DFT results

[SevenNet-0 (machine-learned potential)] KGdS2 (R-3m, No. 166), (11-20) surface plane, 4.0 Å film: surface formation energy = 0.53 J/m2
[MS-B86bl] pyrite-type GeN2 (Pa-3, No. 205), (110) surface plane, 9.9 Å film: surface formation energy = 2.26 J/m2
[MACE-MPA-0 (machine-learned potential)] TiNb2Ga2 (P4/mbm, No. 127), (100) surface plane, 13.6 Å film: surface formation energy = 2.17 J/m2
[DFT-r2SCAN] Ga8Sn (I4/mmm), (110) surface, 12.3 Å film: surface formation energy = 0.54 J/m2
[DFT-HSE06] SrZnGa2 (Cmcm, No. 63), (010) surface plane, 10.6 Å film (remark: doubtful: it includes the strain energy of another functional's geometry): surface formation energy = 0.63 J/m2
[SevenNet-l3i5 (machine-learned potential)] alpha-TeO2, (101) surface plane, 4.1 Å film: surface formation energy = 0.21 J/m2
[DFT-r2SCAN] Si7C (I-42m, No. 121), (100) surface plane, 10.3 Å film: surface formation energy = 1.87 J/m2
[PET-OMAD-S (machine-learned potential)] Ag5In2Sn2 (P-1, No. 2), (010) surface plane, 10.2 Å film: surface formation energy = 0.65 J/m2
[PET-OMat-S (machine-learned potential)] MnGaSi (I4/mmm, No. 139), (001) surface plane, 9.2 Å film: surface formation energy = 0.75 J/m2
[DFT-PBEsol] PtNiZn3 (C2/c, No. 15), (001) surface plane, 6.4 Å film: surface formation energy = 1.42 J/m2
[DFT (LDA)] CaZrO3 (Cmcm, No. 63), (010) surface plane, 20.7 Å film (remark: doubtful: it includes the strain energy of another functional's geometry): surface formation energy = 1.62 J/m2
[DFT-HSE06] CaLaPd2As2 (P-3m1, No. 164), (11-20) surface plane, 8.6 Å film (remark: doubtful: it includes the strain energy of another functional's geometry): surface formation energy = 1.18 J/m2
[DFT-PBEsol] CoPt2 (Cmcm, No. 63), (001) surface plane, 3.8 Å film: surface formation energy = 2.46 J/m2
[DFT-PBEsol] BaPt2Al2 (I4/mmm), (100) surface, 8.5 Å film: surface formation energy = 1.10 J/m2
[DFT-HSE06] NbW2Mo4 (Fmmm), (110) surface, 5.1 Å film (remark: doubtful: it includes the strain energy of another functional's geometry): surface formation energy = 3.37 J/m2
[SevenNet-0 (machine-learned potential)] ZrMo2B4 (Immm, No. 71), (100) surface plane, 7.8 Å film: surface formation energy = 2.46 J/m2
[DFT-PBEsol] Cs2TlSb (P2_1/m, No. 11), (010) surface plane, 4.7 Å film: surface formation energy = 0.20 J/m2
[r²SCAN+rVV10] Ni2AgSn4 (R-3m, No. 166), (10-11) surface plane, 10.9 Å film: surface formation energy = 1.04 J/m2
[PET-OMat-S (machine-learned potential)] InGaAl3P5 (R3m, No. 160), (11-20) surface plane, 3.9 Å film: surface formation energy = 0.60 J/m2
[DFT-HSE06] Ag2CuSnSe4 (I-4, No. 82), (100) surface plane, 8.8 Å film (remark: doubtful: it includes the strain energy of another functional's geometry): surface formation energy = 0.42 J/m2
[MACE-MPA-0 (machine-learned potential)] Ti5Ru6As (Immm, No. 71), (001) surface plane, 12.9 Å film: surface formation energy = 2.37 J/m2
[vdW-DF3-opt1] InGa2N2As (P3m1, No. 156), (11-20) surface plane, 7.1 Å film (remark: doubtful: it includes the strain energy of another functional's geometry): surface formation energy = 0.75 J/m2
[DFT-r2SCAN] Ba2Sr6Au (Fm-3m), (111) surface, 21.1 Å film: surface formation energy = 0.33 J/m2
[DFT-PBEsol] Ni3GeSi2 (P2_1/m, No. 11), (100) surface plane, 11.4 Å film: surface formation energy = 1.70 J/m2
[DFT-PBEsol] CsHSe (R3m, No. 160), (11-20) surface plane, 16.8 Å film: surface formation energy = 0.15 J/m2
[DFT (LDA)] ScIrCoGa (F-43m, No. 216), (110) surface plane, 12.9 Å film (remark: doubtful: it includes the strain energy of another functional's geometry): surface formation energy = 2.23 J/m2
[vdW-DF2] K6O2Se (P-31m, No. 162), (11-20) surface plane, 13.8 Å film (remark: doubtful: it includes the strain energy of another functional's geometry): surface formation energy = 0.31 J/m2
[DFT-PBEsol] ThPd2Ge2 (I4/mmm, No. 139), (100) surface plane, 6.4 Å film: surface formation energy = 1.64 J/m2
[BEEF-vdW] Y4CTe2 (C2/m, No. 12), (110) surface plane, 10.9 Å film (remark: doubtful: it includes the strain energy of another functional's geometry): surface formation energy = 0.99 J/m2
[r²SCAN+SOC] ScZrGa4 (Imm2, No. 44), (010) surface plane, 13.1 Å film (remark: doubtful: it includes the strain energy of another functional's geometry): surface formation energy = 1.63 J/m2
[DFT (LDA)] Mo2Cr (P-3m1, No. 164), (0001) surface plane, 5.3 Å film (remark: doubtful: it includes the strain energy of another functional's geometry): surface formation energy = 3.39 J/m2
[DFT-r2SCAN] BaY3Ru (Pmma), (001) surface, 13.3 Å film: surface formation energy = 0.59 J/m2